First-principles data

r2SCAN run on Ti3Ta3C4Si2 in P-3m1, neutral Ta vacancy (6-fold site), 48-atom cell, from the pure elements finished: E_f = 5.74 eV
r2SCAN run on tetragonal Cu₂CaP₂(100) surface in P4/nmm, 6.0 Å film finished: average nearest-neighbour interatomic distance = 2.464 Å, slab thickness between the outermost nuclei = 4.419 Å, shortest interatomic distance = 2.295 Å